Computed values

Compound  Space group  Case  Functional  Surface energy σ [J/m2]
double perovskite Sr2AlTaO6  Fm-3m  (100) facet  DFT-r2SCAN  1.4
Gd3CuO6  P-1  (1-10) facet  DFT-r2SCAN  0.9
Zn2TlSb2  I4cm  (201) facet  DFT-r2SCAN  0.4
Pt3GaB  R32  (02-21) facet  DFT-r2SCAN  1.3
PtS2  R-3m  (0001) surface  r²SCAN+D4  0.1
W2N  P63/mmc  (0001) facet  r²SCAN+rVV10  2.9
MgInF5  C2/c  (11-2) facet  DFT-r2SCAN  0.5
ZrSi2O6  C2/c  (100) facet  DFT-r2SCAN  1.0